compound	case	functional	remark	joint adsorption energy of both molecules prior to reaction, with negative values for bound states [eV]	reaction energy at infinite separation of both reactants and products [eV]	reaction energy from the separated reactants to the separated products, at the best site found [eV]	final-state energy before desorption, relative to the separated reactants [eV]
α-quartz SiO2(10-10) with 7.6 vicinal silanols per nm²	etch step (*O)3SiF + HF(g) + H2O(g) → (*O)2SiF2 + *OH + H2O(g) (HF breaking the Si-O back bond, with H2O as the proton's relay), 1.31 nm² cell	rev-vdW-DF2//r2SCAN+rVV10	not checked against measurements; the reference surface relaxed to a lower form	-1.36	0.20	-0.31	-0.26